We ran PBE+U on MnSb2O6 (P321) and found that its computed k-mesh bandgap (can be wider than the actual bandgap, values under 0.1 eV given as 0) is 0.67 eV. When V5CrO9F3 (Amm2) is calculated with PBE+U, the computed k-mesh bandgap (can be wider than the actual bandgap, values under 0.1 eV given as 0) is 1.29 eV. When LiMn2PbF9 (C2/c) is calculated with PBE+U, the computed k-mesh bandgap (can be wider than the actual bandgap, values under 0.1 eV given as 0) is 0.97 eV. We ran PBE+U on CsRb3MnO4 (P-1) and found that its computed k-mesh bandgap (can be wider than the actual bandgap, values under 0.1 eV given as 0) is 0.94 eV. When Ba3RhCrO6 (R-3c) is calculated with PBE+U, the computed k-mesh bandgap (can be wider than the actual bandgap, values under 0.1 eV given as 0) is 1.97 eV. When MnFe2NiO6 (P-1) is calculated with PBE+U, the computed k-mesh bandgap (can be wider than the actual bandgap, values under 0.1 eV given as 0) is 0.53 eV. When Ba3VIr2O9 (P63/mmc) is calculated with r2SCAN, the computed k-mesh bandgap (can be wider than the actual bandgap, values under 0.1 eV given as 0) is 0.00 eV. When HgCoV3O10 (C2/m) is calculated with PBE+U, the computed k-mesh bandgap (can be wider than the actual bandgap, values under 0.1 eV given as 0) is 0.64 eV. When CsBaVF7 (Cmcm) is calculated with PBE+U, the computed k-mesh bandgap (can be wider than the actual bandgap, values under 0.1 eV given as 0) is 2.15 eV. We ran PBE on CdCrGe (Pnma) and found that its computed k-mesh bandgap (can be wider than the actual bandgap, values under 0.1 eV given as 0) is 0.00 eV. When Rh4Ni4Zn5C4 (Cmmm) is calculated with PBE, the computed k-mesh bandgap (can be wider than the actual bandgap, values under 0.1 eV given as 0) is 0.00 eV. When NiAl4O7 (Cmcm) is calculated with r2SCAN, the computed k-mesh bandgap (can be wider than the actual bandgap, values under 0.1 eV given as 0) is 2.59 eV. When BaCr2P4O14 (P-1) is calculated with PBE+U, the computed k-mesh bandgap (can be wider than the actual bandgap, values under 0.1 eV given as 0) is 3.11 eV. When AgCrTaO5 (C2/c) is calculated with r2SCAN, the computed k-mesh bandgap (can be wider than the actual bandgap, values under 0.1 eV given as 0) is 0.71 eV. We ran r2SCAN on SrNiMn3O8 (R-3m) and found that its computed k-mesh bandgap (can be wider than the actual bandgap, values under 0.1 eV given as 0) is 1.04 eV. When Cs3Cr5O9 (P31m) is calculated with PBE+U, the computed k-mesh bandgap (can be wider than the actual bandgap, values under 0.1 eV given as 0) is 1.14 eV. When SmNi4C4 (P42/n) is calculated with PBE (remark: 4f levels left out), the computed k-mesh bandgap (can be wider than the actual bandgap, values under 0.1 eV given as 0) is 0.00 eV. When Li2SrV2O7 (Cmcm) is calculated with r2SCAN, the computed k-mesh bandgap (can be wider than the actual bandgap, values under 0.1 eV given as 0) is 0.38 eV. When Ho2CoPtO6 (P21/c) is calculated with PBE+U (remark: 4f levels left out), the computed k-mesh bandgap (can be wider than the actual bandgap, values under 0.1 eV given as 0) is 1.80 eV. We ran PBE+U on Ba2ErNi4O8 (Cmmm) (remark: 4f levels left out) and found that its computed k-mesh bandgap (can be wider than the actual bandgap, values under 0.1 eV given as 0) is 0.00 eV. We ran PBE+U on RbGaCrO4 (Imm2) and found that its computed k-mesh bandgap (can be wider than the actual bandgap, values under 0.1 eV given as 0) is 1.57 eV. We ran PBE on Co7Zn5C3 (Pmma) and found that its computed k-mesh bandgap (can be wider than the actual bandgap, values under 0.1 eV given as 0) is 0.00 eV. We ran r2SCAN on TiCrO3F2 (Cmcm) and found that its computed k-mesh bandgap (can be wider than the actual bandgap, values under 0.1 eV given as 0) is 0.00 eV. When FeCoV2O6 (P-1) is calculated with r2SCAN, the computed k-mesh bandgap (can be wider than the actual bandgap, values under 0.1 eV given as 0) is 0.23 eV. When Ba3ZnV2O9 (P-3m1) is calculated with r2SCAN, the computed k-mesh bandgap (can be wider than the actual bandgap, values under 0.1 eV given as 0) is 1.57 eV. When Pr6Ni6P17 (I-43m) is calculated with PBE (remark: 4f levels left out), the computed k-mesh bandgap (can be wider than the actual bandgap, values under 0.1 eV given as 0) is 0.00 eV. When CsAlMnO4 (Imm2) is calculated with PBE+U, the computed k-mesh bandgap (can be wider than the actual bandgap, values under 0.1 eV given as 0) is 0.11 eV. When Ni2AsP2O10 (P21/m) is calculated with PBE+U, the computed k-mesh bandgap (can be wider than the actual bandgap, values under 0.1 eV given as 0) is 0.14 eV. When Eu2Sn3Ge4 (Cmce) is calculated with PBE+U, the computed k-mesh bandgap (can be wider than the actual bandgap, values under 0.1 eV given as 0) is 0.00 eV. When Rb3Co2O4 (Cmcm) is calculated with r2SCAN, the computed k-mesh bandgap (can be wider than the actual bandgap, values under 0.1 eV given as 0) is 0.35 eV. When Tl3CoMnO8 (P21/m) is calculated with PBE+U, the computed k-mesh bandgap (can be wider than the actual bandgap, values under 0.1 eV given as 0) is 0.00 eV. We ran PBE+U on RbCrPbO4 (Pnma) and found that its computed k-mesh bandgap (can be wider than the actual bandgap, values under 0.1 eV given as 0) is 1.07 eV.